crystal & space group & system & functional & result & measured \\
\hline
K3 P11 & R32 & - & r²SCAN+rVV10 & density 1.84 g/cm³; energy above competing phases 56 meV/atom; cohesive energy 3.30 eV/atom & - \\
F2 I4 W1 & I4/m & - & r²SCAN+rVV10 & density 5.84 g/cm³; cohesive energy 3.30 eV/atom; states at Fermi level 0.07 per eV per atom & - \\
Ag1 P1 Sr1 & P6$_3$/mmc & - & r2SCAN & density 5.38 g/cm³; energy above competing phases -56 meV/atom; cohesive energy 3.57 eV/atom & - \\
BaIrB & Cmce & - & r2SCAN & density 9.09 g/cm³; cohesive energy 5.44 eV/atom; states at Fermi level 0.393 per eV per atom & - \\
O18 Pr4 Rh5 Sc3 & P2$_1$ & ISPIN = 1 & r2SCAN & density 7.03 g/cm³ & - \\
AgRhS2 & P-31m & - & r2SCAN & density 6.12 g/cm³; energy above competing phases 36 meV/atom; cohesive energy 3.98 eV/atom & - \\
YAg2Cd & Fm-3m & - & r2SCAN & density 8.29 g/cm³; energy above competing phases 2 meV/atom; cohesive energy 3.03 eV/atom; states at Fermi level 0.66 per eV per atom & - \\
B2 Re1 Ti2 & P4/mbm & - & r2SCAN & density 9.07 g/cm³; energy above competing phases -45 meV/atom; cohesive energy 6.76 eV/atom; states at Fermi level 0.21 per eV per atom & - \\
O6 Sc1 Sr2 V1 & R32 & - & r2SCAN & density 4.94 g/cm³; cohesive energy 6.15 eV/atom & - \\
ordered Ta$_{0.5}$Nb$_{0.5}$NCl & Pmm2 & - & r2SCAN & density 5.59 g/cm³; energy above competing phases 58 meV/atom; cohesive energy 5.79 eV/atom; states at Fermi level 0.23 per eV per atom & - \\
Rb1 Sb1 Zn1 & P6$_3$/mmc & - & r²SCAN+rVV10 & density 4.59 g/cm³; energy above competing phases -98 meV/atom; cohesive energy 2.26 eV/atom & - \\
Al1 F6 Lu1 & P2$_1$/c & - & r2SCAN & density 4.56 g/cm³; energy above competing phases 29 meV/atom; cohesive energy 5.75 eV/atom & - \\
Ca4In3Ge4 & C2/m & - & r2SCAN & density 4.92 g/cm³; energy above competing phases 24 meV/atom; cohesive energy 3.41 eV/atom; states at Fermi level 0.26 per eV per atom & - \\
Ir2 Pb1 Y5 & I4/mcm & - & r²SCAN+rVV10 & density 8.46 g/cm³; cohesive energy 5.76 eV/atom & - \\
Cl3 H3 Mg1 S1 & Pm & - & r2SCAN & density 2.12 g/cm³ & - \\
Bi1 Nb1 O6 Sr2 & P2$_1$/c & - & r2SCAN & density 6.48 g/cm³; energy above competing phases 39 meV/atom; cohesive energy 5.63 eV/atom & - \\
As2 H3 O9 Ta1 & C2 & - & r2SCAN & density 4.62 g/cm³; energy above competing phases 33 meV/atom; cohesive energy 4.69 eV/atom & - \\
rutile-type ZrO2 & P42/mnm & - & PBEsol & density 5.37 g/cm³ & ZrO2 (phase not stated): density 6.1 g/cm³ (ceramic, hot isostatically pressed) \\
B4 Co4 Y1 & P4$_2$/nmc & - & r2SCAN & density 7.07 g/cm³; energy above competing phases 17 meV/atom; states at Fermi level 0.36 per eV per atom & - \\
lenaite (silver iron sulfide) & - & - & r²SCAN+rVV10 & density 4.63 g/cm³; energy above competing phases 7 meV/atom; cohesive energy 3.98 eV/atom & density 4.53 g/cm³ (chalcopyrite) \\
cubic perovskite cesium calcium chloride & Pm$\bar{3}$m & - & r2SCAN & density 2.93 g/cm³; energy above competing phases -17 meV/atom; cohesive energy 3.95 eV/atom & density 2.9 g/cm³ \\
Be1 H1 I1 & P2$_1$2$_1$2$_1$ & - & r²SCAN+rVV10 & density 4.00 g/cm³; energy above competing phases 30 meV/atom; cohesive energy 2.91 eV/atom & - \\
Al1 Na1 O4 Si1 & P2$_1$3 & - & r²SCAN+rVV10 & density 2.41 g/cm³; energy above competing phases 23 meV/atom; cohesive energy 5.99 eV/atom & Al1 Na1 O4 Si1 (low nepheline, hexagonal, P63): density 2.62 g/cm³ (293 K) \\
Yb2ScTaO6 & P21/c & - & r2SCAN & density 9.11 g/cm³; energy above competing phases 13 meV/atom; cohesive energy 6.79 eV/atom & - \\
HgZnPo2 & I-42d & - & r²SCAN+rVV10 & density 8.28 g/cm³; energy above competing phases 15 meV/atom; cohesive energy 1.97 eV/atom; states at Fermi level 0.01 per eV per atom & - \\
Mg3 Pt3 Sb2 Sn1 & Imm2 & - & r2SCAN & density 9.07 g/cm³; energy above competing phases 2 meV/atom; cohesive energy 4.16 eV/atom; states at Fermi level 0.40 per eV per atom & - \\
chalcopyrite ZnGeP2 & I-42d & - & r2SCAN & density 4.17 g/cm³; energy above competing phases -42 meV/atom; cohesive energy 3.32 eV/atom & density 4.17 g/cm³ (chalcopyrite) \\
I2 Nb1 S2 & P$\bar{1}$ & - & r²SCAN+rVV10 & density 4.73 g/cm³; cohesive energy 3.95 eV/atom & - \\
Ca1 Na2 Rh1 Si1 & P4/nmm & - & r2SCAN & density 2.65 g/cm³; energy above competing phases 21 meV/atom; cohesive energy 3.39 eV/atom; states at Fermi level 0.38 per eV per atom & - \\
Cl2 F4 N2 O4 & P1 & - & PBE+D3 & density 1.85 g/cm³ & - \\
Li3 Tl1 & Fm$\bar{3}$m & - & r2SCAN & density 5.08 g/cm³; energy above competing phases -7 meV/atom; states at Fermi level 0.36 per eV per atom & - \\
Mg1 Sb2 Sn1 & P$\bar{4}$m2 & - & r2SCAN & density 4.63 g/cm³; energy above competing phases 27 meV/atom; cohesive energy 2.70 eV/atom; states at Fermi level 0.01 per eV per atom & - \\